Q: What does r²SCAN+rVV10 shifted to the HSE06 gap give for RbHg2I in Cmcm?
A: The calculated offset of the absorption onset above the band gap is 0.65 eV, the photon energy at which the direct absorption coefficient reaches 10 μm⁻¹ is 2.10 eV, the direct absorption coefficient at 589 nm is 11 per μm and the maximum theoretical PV efficiency for a 0.5-micrometer-thick absorber (direct absorption only) is 13.4 %.

Q: What does r²SCAN with spin–orbit coupling give for FrAuS2 in Cmcm, orthorhombic?
A: The spin-splitting energy ΔE (VB) is 0.00 meV, the linear spin-splitting coefficient for holes is 0.00 eV Å, the conduction band spin-splitting energy is 0.00 meV and the spin-splitting parameter α of the conduction band is 0.00 eV Å.

Task: estimate the r2SCAN meta-GGA result for Ta4MnCo in I422, tetragonal.
Answer: plasma frequency 3.22 eV, rms band velocity at the Fermi level 2.65 ×10⁵ m/s, bulk resistivity × electron mean free path 13.7 ×10⁻¹⁶ Ω m², minimum plasma frequency 3.02 eV, ħω_p (max) 3.60 eV and resistivity–mean free path product along the best axis 10.9 ×10⁻¹⁶ Ω m²

Task: estimate the r2SCAN meta-GGA result for pyrite-type MgO2.
Answer: Mg-site V_zz 0.22 ×10²¹ V/m², asymmetry parameter of the electric field gradient at Mg 0.00, absolute value of eQV_zz/h at the magnesium nucleus 1.04 MHz, highest ν_NQR(Mg) 0.311 MHz, O-site V_zz 30.2 ×10²¹ V/m² and asymmetry parameter of the electric field gradient at O 0.00

Task: estimate the r2SCAN meta-GGA result for Li2US3 in C2/m, monoclinic.
Answer: DOS at E_F with SOC 0.17 per eV per atom

Q: What does r²SCAN shifted to the HSE06 gap give for BaSrZnWO6 in F-43m, cubic?
A: The photon energy at which the direct absorption coefficient reaches 10 μm⁻¹ is 4.78 eV, the direct absorption coefficient at 589 nm is 0.00 per μm and the maximum theoretical PV efficiency for a 0.5-micrometer-thick absorber (direct absorption only) is 0.0 %.

Task: estimate the r²SCAN+rVV10 result for Ba3Te2Se in P-3m1, trigonal.
Answer: dE_g/dP -56.5 meV/GPa, calculated V(dE_g/dV) 1.97 eV, calculated a_V (lowest direct gap) 2.05 eV and bulk modulus −V(∂P/∂V) 34.8 GPa

Task: estimate the r2SCAN meta-GGA result for ScRh3 in Pm-3m.
Answer: average QTAIM charge of Sc 1.61 e and average QTAIM charge of Rh -0.54 e

Q: What does r²SCAN+rVV10 give for C6H18N4O7S2 in P-1, triclinic?
A: The n(C 2p) per atom summed over filled states is 3.1, the occupied C 2p band centre relative to the VBM is -5.52 eV, the n(H 1s) per atom summed over filled states is 0.6, the occupied H 1s band centre relative to the VBM is -5.62 eV, the n(O 2p) per atom summed over filled states is 4.6 and the occupied O 2p band centre relative to the VBM is -3.98 eV.

Task: estimate the r²SCAN+rVV10 result for Cs2RbIrBr6 in Fm-3m.
Answer: CBM effective mass 0.73 mₑ

Task: estimate the r2SCAN meta-GGA result for Li3IrH6 in Pnma, orthorhombic.
Answer: CBM effective mass 0.52 mₑ

Q: What does r2SCAN meta-GGA give for K2PbBe2F8 in R-3m?
A: The K-site V_zz is -1.51 ×10²¹ V/m², the asymmetry parameter of the electric field gradient at K is 0.00, the absolute value of eQV_zz/h at the potassium nucleus is 2.20 MHz, the highest ν_NQR(K) is 1.10 MHz, the Pb-site V_zz is -17.4 ×10²¹ V/m² and the asymmetry parameter of the electric field gradient at Pb is 0.00.

Task: estimate the r2SCAN meta-GGA result for 193Ir Mössbauer spectroscopy of Sc4IrZn3 in P4/mmm, tetragonal.
Answer: isomer shift at Ir nuclei with respect to a metallic Ir absorber 1.46 mm/s

Q: What does r2SCAN meta-GGA give for CaZn3O4 in Cm?
A: The elastic constant C11 is 161 GPa, the elastic constant C12 is 98.4 GPa, the elastic constant C13 is 99.5 GPa, the elastic constant C22 is 180 GPa, the elastic constant C23 is 102 GPa and the elastic constant C33 is 167 GPa.

Q: What does r²SCAN+rVV10 give for B2 TmSb?
A: The CIE L* is 65, the redness (a*) is -8, the CIELAB b* is -11 and the C* value in CIELAB color space is 14.

Q: What does r²SCAN+rVV10 give for C10H8Br2CdN2 in C2/c, monoclinic?
A: The average QTAIM charge of N is -1.33 e, the average QTAIM charge of H is 0.09 e, the average QTAIM charge of Cd is 1.15 e, the average QTAIM charge of C is 0.20 e and the average QTAIM charge of Br is -0.63 e.

Q: What does r2SCAN meta-GGA give for Ba2AgIn2 in C2/m, monoclinic?
A: The n(In 5p) per atom summed over filled states is 2.8 and the mean energy of the filled indium 5p states measured from the Fermi level is -1.62 eV.

Q: What does r2SCAN meta-GGA give for HfTi2S in Cmcm, orthorhombic?
A: The absolute value of eQV_zz/h at the titanium nucleus is 14.5 MHz, the highest ν_NQR(Ti) is 3.09 MHz, the S-site V_zz is 1.57 ×10²¹ V/m², the asymmetry parameter of the electric field gradient at S is 0.59, the absolute value of eQV_zz/h at the sulfur nucleus is 2.64 MHz and the highest ν_NQR(S) is 1.39 MHz.

Task: estimate the r²SCAN+rVV10 result for ordered CsMg0.5Zn0.5Sb in Ibam, orthorhombic.
Answer: Cs-site V_zz -1.20 ×10²¹ V/m², asymmetry parameter of the electric field gradient at Cs 0.87, absolute value of eQV_zz/h at the cesium nucleus 0.100 MHz, highest ν_NQR(Cs) 0.020 MHz, Mg-site V_zz -0.37 ×10²¹ V/m² and asymmetry parameter of the electric field gradient at Mg 0.78

Q: What does r2SCAN meta-GGA give for Y3Zn3Ga8 in Immm, orthorhombic?
A: The average QTAIM charge of Y is 1.57 e, the average QTAIM charge of Zn is -0.22 e and the average QTAIM charge of Ga is -0.50 e.

Task: estimate the r²SCAN+rVV10 shifted to the HSE06 gap result for C8H9CoNO6 in P-1, triclinic.
Answer: refractive index extrapolated to infinite wavelength 1.72, ε_∞ 2.95, optical constant n at 589 nm 1.75, zero-frequency electronic birefringence Δn(0) 0.309, birefringence (λ = 589 nm) 0.341 and V-number 29

Q: What does r2SCAN meta-GGA give for VMo2Cr in P4/mmm, tetragonal?
A: The V-site V_zz is -0.51 ×10²¹ V/m², the asymmetry parameter of the electric field gradient at V is 0.00, the absolute value of eQV_zz/h at the vanadium nucleus is 0.640 MHz, the highest ν_NQR(V) is 0.137 MHz, the Mo-site V_zz is 1.32 ×10²¹ V/m² and the asymmetry parameter of the electric field gradient at Mo is 0.60.

Task: estimate the r2SCAN meta-GGA result for BaSrAl in I4mm, tetragonal.
Answer: enthalpy of formation -0.1 eV/atom

Task: estimate the r²SCAN+rVV10 result for K2Pa2Se5 in Cmce, orthorhombic.
Answer: calculated minimum vertical gap between the valence and conduction bands 0.20 eV and calculated energy gap including spin-orbit interaction 0.13 eV